Formula; Symmetry; System; Functional; ΔE_f [eV per atom]; measured
Ni3AlSn; P2/m; -; r2SCAN; -0.37; -
Cr4CH3; Pm-3m; -; r2SCAN; -0.04; -
2H-CuScO2; P63/mmc; no spin; r2SCAN; -2.59; -
MoMnSb2; P21/m; -; r2SCAN+rVV10; -0.04; -
BiHg3SeS3Br; P63mc; -; r2SCAN+rVV10; -0.34; -
Y3CuO5; P21/m; -; r2SCAN; -3.23; -
AgZn2InS4; P-3m1; -; r2SCAN+rVV10; -0.74; -
ScCrF5; P21/m; -; r2SCAN+U; -3.58; -
InTiO3; Cmc21; -; r2SCAN+U; -2.51; -
Nb3V2Ge; P42/mmc; -; r2SCAN; -0.19; -
Bi2GeSe5; Pm; -; r2SCAN+rVV10; -0.34; -
Ti4CrC3; Pbcm; -; r2SCAN; -0.72; -
WNF; P-62m; -; r2SCAN; -1.17; -
Au2Sn2O3; Pm; -; r2SCAN+rVV10; -1.17; -
Nb4VO12; P1; -; r2SCAN+U; -2.85; -
Ag2InSbO6; Cccm; -; r2SCAN+rVV10; -1.07; -
NiAl3O6; R3; -; r2SCAN+U; -2.74; -
Ti3AuSb5; P-421m; -; r2SCAN+rVV10; -0.39; -
HoB3O6; R-3; -; r2SCAN+rVV10; -2.92; -
SrNb2O5; I-4m2; -; r2SCAN; -2.98; -
Ag3PtSbTe4; P21/c; -; r2SCAN+rVV10; -0.18; -
GeAs2S5; P21/c; -; r2SCAN+rVV10; -0.23; -
Al2O3; Pna21; -; r2SCAN; -3.28; formation enthalpy -397 kcal/mol (κ, 298 K)
In2Tc2O7; Fd-3m; -; r2SCAN; -1.71; -
CdZn2TeSe2; Cc; -; r2SCAN+rVV10; -0.68; -
Cu5AlO4; P-3m1; -; r2SCAN; -1.14; -
Zr2Nb6Fe11; P-6m2; -; r2SCAN; -0.06; -
La2MgSnTe6; P4mm; -; r2SCAN+rVV10; -1.20; -
TiMoSi2; Cm; nonmagnetic calculation; r2SCAN; -0.42; -
Mg2Rh5ZnB2; P4/mbm; -; r2SCAN; -0.63; -
WMo2O7; P212121; -; r2SCAN+rVV10; -2.20; -
Na2CoSn5; I-42d; -; r2SCAN; -0.01; -